WCr8 (I4/mmm), (110) surface, 18.2 Å film
functional: TASK
theoretical energy gap: 0.00 eV

Ca4GeTe2S3 (C2)
functional: HSE
ΔE<sub>f</sub>: -1.63 eV/atom

tetragonal Ti<sub>2</sub>NbCN<sub>2</sub> (No. 139), neutral C vacancy (VC), 30-atom supercell, referenced to the pure elements
functional: GGA-PBEsol
ΔE<sub>f</sub>: 0.44 eV

CuC2N3 (Cmcm), Ir substituting for Cu, 16.7% Ir
functional: HISS
remark: doubtful
theoretical largest energy gap near the Fermi level: 1.844 eV

CuAg3Cd2Si2Te8 (C2)
functional: HLE16
remark: doubtful
harmonic average of the effective mass of holes over crystal directions: 0.375 mₑ

tetragonal Mg<sub>2</sub>RhAu (1 1 0) surface (No. 123), t<sub>film</sub> = 13.7 Å
functional: HSE
theoretical energy gap: 0.00 eV

orthorhombic Cs<sub>2</sub>CaClI<sub>3</sub> (No. 71)
functional: r²SCAN+D3(BJ)
theoretical minimum direct band gap: 4.729 eV

Cd4S3Te (Cm)
functional: PET-MAD-S 1.6 (machine-learned potential)
remark: without LO-TO splitting
maximum zone-center phonon frequency (no LO-TO splitting): 283 cm-1

tetragonal Au<sub>9</sub>AgIn<sub>2</sub> (No. 123), neutral Au vacancy (VAu) (site 3 of 4), 24-atom supercell, referenced to the pure elements
functional: HSE
remark: doubtful: it includes the strain energy of another functional's geometry
ΔE<sub>f</sub>: 0.37 eV

tetragonal V<sub>4</sub>W<sub>3</sub> (No. 139)
functional: HISS
density of electronic states g(E) within roughly 0.4 eV on either side of the Fermi level: 0.821 states/eV per atom

Ru2Rh3CoAl6 (Fmmm), Ge substituting for Al (next to 4 Rh and 4 Ru), 1 in 12
functional: GGA-PBEsol
remark: doubtful: the average over energy may be far from the value at the Fermi level itself, and can even change the other way
density of electronic states g(E) within roughly 0.4 eV on either side of the Fermi level: 0.257 states/eV per atom

calcium titanate-type magnesium aluminate, W at the Al position (WAl), substituted fraction x = 1/12
functional: DD-r²SCANH
remark: doubtful
theoretical largest energy gap near the Fermi level: 4.871 eV

Rb2WClI5 (I4mm)
functional: r²SCAN
volume per atom: 39.6 Å3/atom

orthorhombic Hf<sub>3</sub>Ni<sub>2</sub>Zn<sub>9</sub> (0 1 0) surface (No. 71), t<sub>film</sub> = 9.1 Å
functional: r²SCAN
surface formation energy: 1.60 J/m^2

tetragonal RhNiSi<sub>2</sub> (No. 99), Ge at the Si position (GeSi) (next to 4 Ni, 2 Rh and 4 Si), substituted fraction x = 1/16
functional: GGA-PBEsol
energy of substitution: 0.61 eV

Mn2Ta2O7 (C2/m), Hf substituting for Ta, 1 in 6
functional: HSE
remark: not the ground state
energy of substitution: 0.42 eV

trigonal LaIrSb (No. 157)
functional: r²SCAN+rVV10
density of electronic states g(E) within roughly 0.4 eV on either side of the Fermi level: 0.518 states/eV per atom

rhombohedral indium monosulfide (InS) (No. 166), atomically thin sheet, 4-layer slab
functional: OFR2
effective mass of electrons: 0.21 mₑ

tetragonal Co<sub>2</sub>CuNiP<sub>2</sub> (No. 115)
functional: PET-OMat-S (machine-learned potential)
volume per atom: 11.2 Å3/atom

L12 VIr<sub>3</sub>
functional: r²SCAN
lattice parameter a: 3.809 Å
expt.: a = 3.812 Å (L1_2)

monoclinic Sr<sub>2</sub>CaSnTe<sub>4</sub> (No. 10), neutral Ca vacancy (VCa), supercell of 32 atoms
functional: vdW-DF2
theoretical largest energy gap near the Fermi level: 1.806 eV
theoretical E<sub>LUMO</sub> − E<sub>HOMO</sub>: 0.000 eV

monoclinic Cd<sub>2</sub>Zn<sub>3</sub>S<sub>3</sub>Se<sub>2</sub> (No. 8)
functional: DD-RSH-CAM
theoretical largest energy gap near the Fermi level: 1.971 eV
theoretical E<sub>LUMO</sub> − E<sub>HOMO</sub>: 1.971 eV

monoclinic PtPd<sub>3</sub>As (No. 12)
functional: vdW-DF
remark: doubtful: it includes the strain energy of another functional's geometry
ΔE<sub>f</sub>: -0.09 eV/atom

trigonal Au<sub>3</sub>CuSn<sub>4</sub> (No. 164), Sb at the Sn position (SbSn) (site 1 of 4), substituted fraction x = 1/24
functional: SG4
density of electronic states g(E) within roughly 0.4 eV on either side of the Fermi level: 0.365 states/eV per atom